We ran r²SCAN on Al1 As5 B2 Ga2 (space group Cm, no. 8) (+1% biaxial strain parallel to (010), zero out-of-plane strain) and found that its mean NN distance is 2.231 angstrom, its shortest B–X distance (X in the first shell) is 2.109 angstrom and its longest center-to-vertex distance in the B coordination polyhedron is 2.228 angstrom.

When the Cr-Fe-Pd compound Cr2Fe5Pd3 (space group P2/m, no. 10) (under +1.12% shear between [001] and [010]) is calculated with r²SCAN (remark: doubtful: the cells may be in different spin or electronic states, so their differences needn't come from the stated change), the mean NN distance is 2.585 angstrom, the shortest Cr–X distance (X in the first shell) is 2.510 angstrom and the longest center-to-vertex distance in the Cr coordination polyhedron is 2.720 angstrom.

When As1 Ga1 P5 Sb5 (space group Pmm2, no. 25) (same cell size and shape as In5GaP5As) is calculated with r²SCAN, the mean NN distance is 2.504 angstrom and the ⟨d⟩ from the Sb site to its 4 NNs is 2.595 angstrom.

When HfZr2Pt4Bi4 (space group I-42m) (+1.12% shear strain between [100] and [001]) is calculated with HSE, the mean NN distance is 2.732 angstrom, the shortest Zr–X distance (X in the first shell) is 2.748 angstrom and the longest center-to-vertex distance in the Zr coordination polyhedron is 2.762 angstrom.

We ran HSE on Al4 Ga1 N2 P3 (space group I-4m2, no. 119) ([001] axis strained by +1%, remaining dimensions unchanged) and found that its mean NN distance is 2.127 angstrom, its shortest N–X distance (X in the first shell) is 2.008 angstrom and its longest center-to-vertex distance in the N coordination polyhedron is 2.013 angstrom.

We ran GGA-PBEsol on the La-Co compound La2Co (space group R-3m, no. 166) (same cell size and shape as La2Rh) and found that its mean NN distance is 2.799 angstrom and its ⟨d⟩ from the Co site to its 6 NNs is 2.799 angstrom.

We ran GGA-PBEsol on Ca1 O1 Te1 Zn1 (space group P63mc, no. 186) (same cell size and shape as SrZnOTe) and found that its mean NN distance is 2.231 angstrom and its ⟨d⟩ from the Ca site to its 3 NNs is 2.430 angstrom.

We ran r²SCAN on WMoRuNi (space group Pmm2) (+1.6% uniaxial strain along [010], other dimensions held) and found that its mean NN distance is 2.663 angstrom, its shortest W–X distance (X in the first shell) is 2.692 angstrom and its longest center-to-vertex distance in the W coordination polyhedron is 2.757 angstrom.

We ran r²SCAN on the In-Ir-Li compound InIrLi2 (space group I4/mmm, no. 139) (remark: doubtful) and found that its mean NN distance is 2.753 angstrom and its lattice constant c is 7.954 angstrom.

We ran r²SCAN on ordered Zr2Te2.5S0.5 (space group C2/m, no. 12) (+3% biaxial strain parallel to (010), zero out-of-plane strain) and found that its mean NN distance is 2.747 angstrom, its shortest S–X distance (X in the first shell) is 2.518 angstrom and its longest center-to-vertex distance in the S coordination polyhedron is 2.623 angstrom.

We ran r²SCAN on the Pt-Co-Al compound Pt2CoAl2 (space group I4/mmm, no. 139) (same cell size and shape as Ru2CoAl2) and found that its mean NN distance is 2.509 angstrom and its ⟨d⟩ from the Pt site to its 14 NNs is 2.763 angstrom.

We ran r2SCAN+D3(BJ) on Hg2SO4 (space group P2/c) (-2.4% uniaxial strain along [010], other dimensions held) and found that its mean NN distance is 1.687 angstrom, its shortest S–X distance (X in the first shell) is 1.457 angstrom and its longest center-to-vertex distance in the S coordination polyhedron is 1.504 angstrom.

We ran rev-vdW-DF2 on Se1 Te1 W1 (space group P3m1, no. 156) (same cell size and shape as PtSeTe) and found that its mean NN distance is 2.667 angstrom and its ⟨d⟩ from the W site to its 6 NNs is 2.678 angstrom.

We ran HSE06+D3 on F14 N2 Pd1 (space group I4/m, no. 87) (+4.5% biaxial strain parallel to (001), zero out-of-plane strain) and found that its mean NN distance is 1.560 angstrom, its shortest Pd–X distance (X in the first shell) is 1.910 angstrom and its longest center-to-vertex distance in the Pd coordination polyhedron is 1.917 angstrom.

When the Rh-Co-Ni-Ga compound RhCo3Ni2Ga6 (space group I4/mmm, no. 139) (+3% biaxial strain parallel to (110), zero out-of-plane strain) is calculated with r²SCAN, the mean NN distance is 2.556 angstrom, the shortest Co–X distance (X in the first shell) is 2.548 angstrom and the longest center-to-vertex distance in the Co coordination polyhedron is 2.586 angstrom.

When Pb4 Se2 Te3 Zn1 (space group C2/m, no. 12) (same cell size and shape as ZnHg4Se2Te3) is calculated with r²SCAN, the mean NN distance is 2.830 angstrom and the ⟨d⟩ from the Pb site to its 6 NNs is 3.040 angstrom.

When Cd1 La2 O2 Pd1 Sb2 (space group P-4m2, no. 115) (same cell size and shape as La2PdZnSb2O2) is calculated with r²SCAN, the mean NN distance is 2.582 angstrom and the ⟨d⟩ from the Cd site to its 8 NNs is 2.847 angstrom.

When Ga2AlN2As (space group P3m1) (on the lattice of Ga2AlN2P) is calculated with r²SCAN, the mean NN distance is 2.006 angstrom and the ⟨d⟩ from the As site to its 4 NNs is 2.302 angstrom.

When the scandium tin oxide Sc3SnO2 (space group P63/mmc, no. 194) (under +1.5% shear between [0001] and [1-100]) is calculated with r²SCAN, the mean NN distance is 2.361 angstrom, the shortest Sn–X distance (X in the first shell) is 2.985 angstrom and the longest center-to-vertex distance in the Sn coordination polyhedron is 3.219 angstrom.

When the cesium neptunium silver sulfide CsNpAgS3 (space group Cmcm, no. 63) (+3.6% biaxial strain parallel to (001), zero out-of-plane strain) is calculated with GGA-PBEsol, the mean NN distance is 2.692 angstrom, the shortest Ag–X distance (X in the first shell) is 2.447 angstrom and the longest center-to-vertex distance in the Ag coordination polyhedron is 2.545 angstrom.

When C11b niobium disilicide (under +4.5% shear between [100] and [001]) is calculated with r²SCAN, the mean NN distance is 2.633 angstrom, the shortest Nb–X distance (X in the first shell) is 2.667 angstrom and the longest center-to-vertex distance in the Nb coordination polyhedron is 2.722 angstrom.

When the zirconium titanium vanadium sulfide ZrTiVS6 (space group Cm, no. 8) (same cell size and shape as ZrTiVSe6) is calculated with r2SCAN+D3(BJ), the mean NN distance is 2.403 angstrom and the ⟨d⟩ from the S site to its 3 NNs is 2.482 angstrom.

We ran r²SCAN on Cr2Ni2C (space group R-3m) (on the lattice of Cr2Rh2C) and found that its mean NN distance is 2.238 angstrom and its ⟨d⟩ from the Ni site to its 12 NNs is 2.677 angstrom.

We ran r²SCAN on Ag4Au5Zn (space group P2/m) (+1% uniaxial strain along [100], other dimensions held) and found that its mean NN distance is 2.803 angstrom, its shortest Ag–X distance (X in the first shell) is 2.859 angstrom and its longest center-to-vertex distance in the Ag coordination polyhedron is 3.145 angstrom.

We ran r²SCAN on tungsten disilicide (space group Pnma, no. 62) (+1.6% biaxial strain parallel to (001), zero out-of-plane strain) and found that its mean NN distance is 2.523 angstrom, its shortest Si–X distance (X in the first shell) is 2.435 angstrom and its longest center-to-vertex distance in the Si coordination polyhedron is 2.999 angstrom.

When Hg3WN4 (space group I-42m) (+2% uniaxial strain along [001], other dimensions held) is calculated with r²SCAN, the mean NN distance is 2.053 angstrom and the shortest N–X distance (X in the first shell) is 1.886 angstrom.

We ran r²SCAN on MgTaCoAu (space group P4mm) (on the lattice of MgTaPtAu) and found that its mean NN distance is 2.699 angstrom and its ⟨d⟩ from the Co site to its 12 NNs is 2.751 angstrom.

We ran GGA-PBEsol on ScCr4C4 (space group I4/m) (on the lattice of YCr4C4) and found that its mean NN distance is 1.964 angstrom and its ⟨d⟩ from the Sc site to its 8 NNs is 2.544 angstrom.

When C1 Ni1 O5 (space group P1, no. 1) (spin spiral, turn angle 90°) is calculated with rVV10, the mean NN distance is 1.373 angstrom.

We ran r²SCAN on C1 N3 Nb3 Ti1 (space group P3m1, no. 156) (+1.6% biaxial strain parallel to (0001), zero out-of-plane strain) and found that its mean NN distance is 2.194 angstrom, its shortest Ti–X distance (X in the first shell) is 2.127 angstrom and its longest center-to-vertex distance in the Ti coordination polyhedron is 2.304 angstrom.

We ran GGA-PBEsol on S1 Se1 U1 (space group Pnma, no. 62) ([100] axis strained by +1.5%, remaining dimensions unchanged) and found that its mean NN distance is 2.792 angstrom, its shortest Se–X distance (X in the first shell) is 2.996 angstrom and its longest center-to-vertex distance in the Se coordination polyhedron is 3.576 angstrom.

We ran GGA-PBEsol on the Au-Ag-Bi compound Au4Ag2Bi3 (space group C2/m, no. 12) (same cell size and shape as Au4Ag2In3) and found that its mean NN distance is 2.767 angstrom and its average distance from the Bi site to its first coordination shell is 2.985 angstrom.